B2GP-PLYP-D3(BJ)//ωB97X-D3(BJ) run on electron-impact ion-pair formation from gas-phase BCl2(PH3) giving BCl(PH3)⁺ and Cl⁻ (remark: not checked against measurements) finished: thermodynamic energy threshold E_thr at 0 K = 7.66 eV
r2SCAN+rVV10 run on WSe2 (2H, freestanding monolayer, 2% biaxial tension) with Re in place of one W atom (remark: a lower bound, as the guest's own compounds aren't counted; not checked against measurements) finished: zero-charge defect formation energy, tungsten-rich growth conditions, bulk hcp Re as reference phase = 1.48 eV, zero-charge defect formation energy, selenium-rich growth conditions, bulk hcp Re as reference phase = -0.10 eV
LAK run on La on Si's site in a stack of amorphous SiO2 between W(110) electrodes with 1.8 more O per nm², 3.0 Å from the outermost electrode plane at interface 1, site bonded to 4 O, 8.8×10¹³ cm⁻² (remark: one site in one model; the defect moves or rebonds away from this site; includes another atom's leaving its site) finished: Bader charge transfer from defect to electrode, in electrons gained by the electrode = -0.44, Q_Bader(La) = 2.17 e
HSE06 run on 4H-SiC (P63mc), P on Si's site next to interstitial H, on the hexagonal site of Si, net spin 0 μB at charge +2 and 1 μB at charge +1, in a metastable form at charge +2 (remark: one charge is never the lowest (negative U); the pair isn't bound at some charges; one vibration describes it poorly; such values missed their lab check) finished: S (q = +2, from the q = +1 geometry) = 12, ħω_eff, charge state q = +2, along the +2/+1 configuration coordinate = 119 meV, ħω_eff, charge state q = +1, along the +2/+1 configuration coordinate = 112 meV
scalar-relativistic ωB97M-V run on free pair of neutral palladium and tungsten atoms, lowest-energy electronic solution found, head-on encounter, energy as ECM (remark: not checked against measurements; lacks spin-orbit coupling, which matters here) finished: turning-point distance for a collision energy of 1 eV = 1.908 angstrom, turning-point distance for a collision energy of 3 eV = 1.808 angstrom, turning-point distance for a collision energy of 10 eV = 1.629 angstrom, turning-point distance for a collision energy of 30 eV = 1.420 angstrom, turning-point distance for a collision energy of 100 eV = 1.176 angstrom
r2SCAN on r2SCAN+rVV10 geometries run on a free-standing (100) film of 6 cation layers cut from monoclinic (P21/c) HfO2, with 2 H2O taken up on each face per 27 Å² cell (remark: not checked against measurements; sensitive to the arrangement of H) finished: magnitude of the vacuum-level offset between the two faces = 0.00 eV
optB88-vdW//rev-vdW-DF2 run on atomic Cl adsorbed on Si-terminated tetragonal MoSi2(112) precovered with 7.3 Si per nm², 1.24 nm² cell (remark: the same calculation in rev-vdW-DF2 missed its lab check on clean surfaces; the surface itself rearranges; the layer rearranges into a lower form than its reference; the search may have missed a lower arrangement of the layer) finished: surface binding energy of the adsorbate, Eb (negative if bound) = -3.57 eV, E_ads − E_ads(clean surface), positive if weaker = 0.20 eV
B2GP-PLYP-D3(BJ)//ωB97X-D3(BJ) run on gas-phase dissociative ionization e⁻ + InH2(iPr) → InH(iPr)⁺ + H + 2 e⁻ (remark: not checked against measurements) finished: thermodynamic energy threshold E_thr at 0 K = 8.86 eV
r2SCAN+rVV10 run on ZrO2(-111) (monoclinic, clean surface), N atom (in C6H18HfN3; bonded to 2 C and Hf, and to Zr of the surface; one of 2 alike) of the adsorbed product of the step Hf(NMe2)4 → Hf(NMe2)3* + NMe2*, 0.75 nm⁻² coverage (remark: the product may have lower forms) finished: minimum N–C bond length = 1.46 angstrom, d_max(N–C) = 1.47 angstrom, r(N-Hf) = 2.20 angstrom, length of the N-Zr bond to the substrate = 2.36 angstrom, vertical position with respect to the top non-H surface atom prior to adsorption = 1.3 angstrom
ωB97M-V//PBE0-D3(BJ) run on gas-phase reaction TiBr4 + HF → TiFBr3 + HBr (remark: not checked against measurements; the barrier from the reactants' complex may be much higher) finished: one-step activation enthalpy at 298 K relative to the separated reactants = 34.8 kJ/mol, ΔG^‡ at 298 K, 1 bar for one step, referenced to isolated reactants = 72 kJ/mol, ΔG^‡ at 500 K, 1 bar for one step, referenced to isolated reactants = 98 kJ/mol, ΔG^‡ at 700 K, 1 bar for one step, referenced to isolated reactants = 124 kJ/mol
transition-state theory on rev-vdW-DF2//r2SCAN+rVV10 run on clean ruthenium (0001) surface, bis(ethylcyclopentadienyl)ruthenium adsorbed on a full inhibitor layer of pentanenitrile (bound by BuCN → C5H8N* + ½ H2; 2.5 per nm²), less one molecule per cell,, 1.57 nm² periodic slab model (remark: not checked against measurements; with estimated vibrations) finished: activation energy of non-dissociative desorption at 250 °C (Arrhenius) = 1.01 eV, decadic logarithm of the molecular desorption rate constant in s⁻¹ at 150 °C = 6.4, decadic logarithm of the molecular desorption rate constant in s⁻¹ at 250 °C = 8.8, decadic logarithm of the molecular desorption rate constant in s⁻¹ at 350 °C = 10.3
transition-state theory on optB88-vdW//r2SCAN+rVV10 run on a-Si3N4 with 4.3 NH2/nm² and 4.3 NH/nm², (ethylcyclopentadienyl)(pyrrolyl)ruthenium adsorbed, at a gas pressure of 10 Pa, in a 1.16 nm² simulation cell (remark: not checked against measurements; one patch of a glass that a learned potential made; the slab has a lower form) finished: log10 θeq of the intact molecule at 250 °C, neglecting reactions = -4.1
HSE06+D3(BJ)//r2SCAN+rVV10 run on Al2 on S-deficient monolayer MoS2 (freestanding, one S vacancy per 16 top S sites), lowest-energy structure found, unreacted with the surface (remark: the same calculation in r2SCAN+rVV10 missed its lab check; the flat form isn't level) finished: per-atom atomisation energy of the adsorbed cluster into gas-phase atoms, leaving the clean slab = 3.45 eV
r2SCAN+rVV10 run on planar-constrained hexagonal h-GaN with 33.3% of the cations replaced by In, in-plane lattice fixed to that of wurtzite (0001) at +2% biaxial strain, one Ga32In16N48 special quasirandom structure finished: cell volume divided by the number of cation sites = 24.62 Å^3, c/a ratio = 1.497, σin-plane, mean (+ tensile, − compressive) = -8.0 GPa
HSE06 on r2SCAN+rVV10 geometries run on strontium-doped tetragonal ZrO2 (space group P42/nmc) with Sr on 3.12% of its cation sites and compensating vacancies on 1.56% of its O sites, zero stress, one Zr31SrO63 special quasirandom structure (SQS) (remark: not checked against measurements) finished: calculated band gap (counting any defect levels) = 5.5 eV
ωB97M-V/SMD//B3LYP-D4 run on the second intermediate in the aqueous oxidation of the Si-Si bond of Si(OH)3-SiH3 (a cluster model of silicon) by H2O2, 2 further explicit waters, etchant at 1 mol/L, multistep oxidation; at this point: adduct finished: Si-Si Wiberg bond order (bond to the leaving group) = 0.88, intrinsic atomic orbital partial charge on the central silicon atom = 1.50 e, leaving Si atom charge (IAO) = 0.31 e
transition-state theory on rev-vdW-DF2//r2SCAN+rVV10 run on bare TiN(100), tris(dimethylamino)(methyl)silane adsorbed, 1.16 nm² cell, gas at 10 Pa (remark: not checked against measurements) finished: log10 θeq of the intact molecule at 250 °C, neglecting reactions = -8.6
PBE0-D3(BJ)//ωB97X-D3(BJ) run on gaseous Ge(OH)(Me-amd), name: (N,N'-dimethylacetamidinato)(hydroxo)germanium (remark: not checked against measurements) finished: first vertical ionization energy = 7.97 eV, adiabatic ionization energy (AIE) = 7.41 eV, adiabatic EA with rearrangement of the anion = 0.07 eV, VDE of the rearranged anion = 1.04 eV
LDA run on wurtzite GaN with Gd on 8.33% of the cation sites, (0001) film at +2% biaxial strain, one quasi-random Ga44Gd4N48 cell, lowest unconstrained path found for polarization reversal in 48 formula units (remark: not checked against measurements) finished: ΔEsw (switching barrier) = 91.3 meV per formula unit
r2SCAN+rVV10//rev-vdW-DF2 run on reaction MoCp(CO)* → Mo(Cp)* + CO* on Mo(111) (remark: the same calculation in rev-vdW-DF2 missed its lab check) finished: reaction barrier measured from the adsorbed reactant = 0.21 eV
r2SCAN + SOC run on LaRuSi3 (I4mm), r2SCAN structure finished: areal ballistic conductance for transport normal to the (001) plane = 0.527 ×10¹⁵ S/m², areal ballistic conductance for transport normal to the (100) plane = 0.392 ×10¹⁵ S/m², areal ballistic conductance for transport normal to the (110) plane = 0.376 ×10¹⁵ S/m², areal ballistic conductance for transport normal to the (101) plane = 0.420 ×10¹⁵ S/m², areal ballistic conductance for transport normal to the (111) plane = 0.394 ×10¹⁵ S/m²
harmonic transition-state theory on RPBE//rev-vdW-DF2 run on the reaction SiH2OC(CF3)(CHC(CF3)(O))* → hfac* + SiH2* on Ir(111), hfac: hexafluoroacetylacetonate (remark: a pose with a barely broken bond is lower; further bonds break past the saddle) finished: log₁₀ of the forward rate constant kf (s⁻¹) at 200 °C = 7.8, log₁₀ of the forward rate constant kf (s⁻¹) at 300 °C = 8.8, log₁₀ of the forward rate constant kf (s⁻¹) at 400 °C = 9.4
transition-state theory on r2SCAN+rVV10 run on clean copper (111) surface, (dimethylamino)dimethyl(3,3,3-trifluoropropyl)silane adsorbed, 0.88 nm² periodic slab model (remark: crowded by its periodic images) finished: activation energy of non-dissociative desorption at 250 °C (Arrhenius) = 1.06 eV, base-10 logarithm of the Arrhenius A factor for non-dissociative desorption in s⁻¹ at 250 °C = 19.3, decadic logarithm of the molecular desorption rate constant in s⁻¹ at 150 °C = 6.6, decadic logarithm of the molecular desorption rate constant in s⁻¹ at 250 °C = 9.0, decadic logarithm of the molecular desorption rate constant in s⁻¹ at 350 °C = 10.7, decadic logarithm of the molecular desorption rate constant in s⁻¹ at 450 °C = 11.8
HSE06 on r2SCAN+rVV10 geometries run on Al0.67Sc0.33N (zinc blende, compensating vacancies: 2.08% of cation sites, 2.08% of N sites), zero stress, one Al31Sc16N47 special quasirandom structure (SQS) (remark: not checked against measurements) finished: E_VBM − E_VBM(wurtzite), aligned at the anions = 0.51 eV, conduction-band offset relative to the wurtzite phase, aligned at the anions = -0.32 eV
r2SCAN+rVV10 run on V-doped t-ZrO2 (P42/nmc) with 12.5% of cation sites substituted and 3.12% of cation sites vacant for charge compensation, zero stress, one Zr27V4O64 special quasirandom structure (SQS) (remark: not checked against measurements; the tetragonal cell is distorted, and is tetragonal only on average) finished: ε∞ (mean) = 5.21
LDA run on a bilayer of MoSSe (S-Mo-Se from the bottom) on MoSe2 in AbA AbA stacking, sites lettered from the bottom, anions in capitals, strained to a common lattice (remark: not checked against measurements) finished: total energy minus that of the AbA BcB stacking sequence = 81.63 meV per unit cell, van der Waals gap (distance between facing atomic planes) = 3.709 angstrom, ΔV (top vacuum − bottom vacuum) = 639.9 mV
LAK on r2SCAN geometries run on amorphous InGaZnO4, Ga atom (bonded to 4 O; 3.24 Å from the defect) at an O vacancy (charge 0; the missing O was bonded to 3 In and 1 Zn; nearest metals Zn at 1.6 Å, In at 2.0 Å, In at 2.3 Å, In at 2.5 Å and Zn at 3.0 Å) (remark: such values missed their lab check; a learned potential made the glass) finished: ⁷¹Ga quadrupolar coupling constant C_Q = -18.2 MHz
ωB97X-D3(BJ) run on gaseous Ru(allyl)I(CO)3⁻, doublet, rearranged, anion of: (allyl)tricarbonyliodoruthenium finished: E_ZPE = 2.603 eV
B3LYP-D4/C-PCM with no outer waters run on aqueous [Zn(C2H3O2)2(H2O)4], octahedral, singlet, ligand bound by 2 carboxyl O; ligand, in any protonation state: acetate finished: highest normal-mode frequency (harmonic) = 3832 1/cm
scalar-relativistic CCSD(T) run on free pair of neutral silicon and tantalum atoms, lowest-energy state found, with respect to the isolated atoms (remark: not checked against measurements; lacks spin-orbit coupling, which matters here; less sure, as one determinant describes the pair poorly) finished: interatomic potential at 1.4 Å = 19.70 eV, interatomic potential at 1.8 Å = 0.530 eV
RPBE-D3//r2SCAN+rVV10 run on InMe3 adsorbed on bare α-Al2O3(0001), adsorbed as the whole molecule, 0.73 per square nanometre (remark: not checked against measurements; at best metastable, as a reacted form is lower in r2SCAN+rVV10) finished: adsorption energy, negative when adsorption is favourable = -0.92 eV
TASK on r2SCAN geometries run on F-43m GaAs host with magnesium incorporated at 1.56% of the gallium lattice positions (3.4×10²⁰ cm⁻³), periodically doped with neutral impurities, r2SCAN cell parameters from before doping, excluding SOC (remark: the same calculation in HSE06 missed its lab check) finished: shift of the absorption onset to higher energy on adding as many holes to the rigid bands of the undoped host = 0.284 eV, rigid-band m*_opt of the dopant-free host at matched hole concentration = 0.385 m0, unscreened ħω_p (undoped host, rigid bands, same hole concentration) = 1.11 eV